First-principles data

| crystal | space group | method | result |
|---|---|---|---|
| Ti3SnO8 | #3 | Boltzmann equation in the hybrid HSE06 | proportion of κ_lat carried by interband phonon tunnelling at 300 K in HSE06 8.57 %; κL,max/κL,min at 300 K (HSE06, BTE) 1.69; smallest eigenvalue of κ_lat (HSE06, phonon BTE, T = 300 K) 5.37 W m⁻¹ K⁻¹; HSE06 average phonon linewidth-to-frequency ratio at 300 K 2.3 %; mean phonon thermal conductivity at 300 K from Boltzmann transport with the HSE06 hybrid functional 7.43 W m⁻¹ K⁻¹ |
| Cu3ZnV4O14 | #1 | Boltzmann equation in the hybrid HSE06 | proportion of κ_lat carried by interband phonon tunnelling at 300 K in HSE06 33.29 %; HSE06 average phonon linewidth-to-frequency ratio at 300 K 4.0 % |
| monoclinic Sr2SiO4 | - | Boltzmann equation in the hybrid HSE06 | proportion of κ_lat carried by interband phonon tunnelling at 300 K in HSE06 25.93 %; κL,max/κL,min at 300 K (HSE06, BTE) 1.46; smallest eigenvalue of κ_lat (HSE06, phonon BTE, T = 300 K) 1.41 W m⁻¹ K⁻¹; HSE06 average phonon linewidth-to-frequency ratio at 300 K 3.5 %; mean phonon thermal conductivity at 300 K from Boltzmann transport with the HSE06 hybrid functional 1.67 W m⁻¹ K⁻¹ |
| α-Ca2SiO4 | #164 | Boltzmann equation in the hybrid HSE06 | proportion of κ_lat carried by interband phonon tunnelling at 300 K in HSE06 10.02 %; κL,max/κL,min at 300 K (HSE06, BTE) 2.21; smallest eigenvalue of κ_lat (HSE06, phonon BTE, T = 300 K) 2.79 W m⁻¹ K⁻¹; HSE06 average phonon linewidth-to-frequency ratio at 300 K 2.2 %; mean phonon thermal conductivity at 300 K from Boltzmann transport with the HSE06 hybrid functional 3.91 W m⁻¹ K⁻¹ |
| Ba3(BO3)P | #194 | Boltzmann equation in the hybrid HSE06 | proportion of κ_lat carried by interband phonon tunnelling at 300 K in HSE06 10.71 %; κL,max/κL,min at 300 K (HSE06, BTE) 1.15; smallest eigenvalue of κ_lat (HSE06, phonon BTE, T = 300 K) 1.38 W m⁻¹ K⁻¹; HSE06 average phonon linewidth-to-frequency ratio at 300 K 4.8 %; mean phonon thermal conductivity at 300 K from Boltzmann transport with the HSE06 hybrid functional 1.51 W m⁻¹ K⁻¹ |
| SrCu2O2 | I41/amd | Boltzmann equation in the hybrid HSE06 | proportion of κ_lat carried by interband phonon tunnelling at 300 K in HSE06 15.46 %; κL,max/κL,min at 300 K (HSE06, BTE) 1.10; smallest eigenvalue of κ_lat (HSE06, phonon BTE, T = 300 K) 2.21 W m⁻¹ K⁻¹; HSE06 average phonon linewidth-to-frequency ratio at 300 K 7.6 %; mean phonon thermal conductivity at 300 K from Boltzmann transport with the HSE06 hybrid functional 2.29 W m⁻¹ K⁻¹ |
| wolframite-type MgWO4 | #13 | Boltzmann equation in the hybrid HSE06 | proportion of κ_lat carried by interband phonon tunnelling at 300 K in HSE06 5.49 %; κL,max/κL,min at 300 K (HSE06, BTE) 2.02; smallest eigenvalue of κ_lat (HSE06, phonon BTE, T = 300 K) 4.45 W m⁻¹ K⁻¹; HSE06 average phonon linewidth-to-frequency ratio at 300 K 1.8 %; mean phonon thermal conductivity at 300 K from Boltzmann transport with the HSE06 hybrid functional 6.48 W m⁻¹ K⁻¹ |